Formula, Space group, Case, Method, Result
InCo3N, Pm-3m, -, HSE06, total magnetic moment per atom 0.64 μB/atom
AgCuCaBa, Amm2, using the BaCaAuAg cell parameters, HSE06, calculated electronic band gap 0.00 eV